Crystal	System	Functional	Remark	Result
decomposition of adsorbed OCCHCO to adsorbed CHCO and adsorbed CO on the Rh(100) surface	-	r²SCAN+rVV10//rev-vdW-DF2	the same calculation in rev-vdW-DF2 missed its lab check	barrier height from the adsorbed reactant to the transition state 0.31 eV
the reaction N2O* → N2* + O* on Ir(111) precovered with 9.7 O per nm²	1.03 nm² cell	rev-vdW-DF2	this method missed its lab check on clean surfaces' barriers; the layer rearranges into a higher form than its reference, and a lower one may exist; the search may have missed a lower arrangement of the layer	barrier height from the adsorbed reactant to the transition state 0.75 eV; reverse reaction barrier with respect to separately adsorbed products 1.76 eV; TS energy vs. gas-phase reactant 0.53 eV
reaction HI* → H* + I* on Al-terminated D023-ZrAl₃(110)	-	RPBE//rev-vdW-DF2	-	barrier height from the adsorbed reactant to the transition state 0.01 eV; TS energy vs. gas-phase reactant -0.02 eV
the reaction (CH3)2NNH2* → N(CH3)2* + NH2* on Mo(110) precovered with 1.1 PhMe per nm²	1.75 nm² cell	optB88-vdW//rev-vdW-DF2	the same calculation in rev-vdW-DF2 missed its lab check on clean surfaces' barriers	barrier height from the adsorbed reactant to the transition state 0.26 eV
reaction Ru(C2H5)Cp(CO)2* → Ru(cyclo[CCHCHCHCH])(C2H5)(CO)2* + H* on Ru(10-15) precovered with 8.9 CO per nm²	simulation cell of 1.69 nm² in the surface plane	r²SCAN+rVV10//rev-vdW-DF2	the same calculation in rev-vdW-DF2 missed its lab check on clean surfaces' barriers; the barrier may be far too high, as the path may not begin at the reactant's lowest pose	barrier height from the adsorbed reactant to the transition state 0.98 eV
reaction dmap* → CH3N(CH3)CH2C(CH3)O* + H* on Al/Ni-terminated NiAl(110) precovered with 2.4 dmap per nm²	1.64 nm² cell, dmap: 1-dimethylamino-2-propoxide	r²SCAN+rVV10//rev-vdW-DF2	the same calculation in rev-vdW-DF2 missed its lab check on clean surfaces' barriers; the layer rearranges into a higher form than its reference, and a lower one may exist; the layer has a lower arrangement that the search missed	barrier height from the adsorbed reactant to the transition state 1.09 eV
surface reaction AlH₂Cl* → AlHCl* + H* over θ-CuAl₂(101) (Al/Cu termination)	-	RPBE//rev-vdW-DF2	-	barrier height from the adsorbed reactant to the transition state 0.18 eV; TS energy vs. gas-phase reactant -0.86 eV
the reaction CH2CHCHCO* → CH2CCHCO* + H* on Al/Ru-terminated RuAl(110)	-	RPBE//rev-vdW-DF2	-	barrier height from the adsorbed reactant to the transition state 0.54 eV; TS energy vs. gas-phase reactant -0.79 eV